trigonal C3Si3Sn2Zr2 [P3m1] (at p = 4 GPa) was studied in optB88-vdW, where its DOS within ~0.2 eV of EF equals 0.531 states/eV per atom.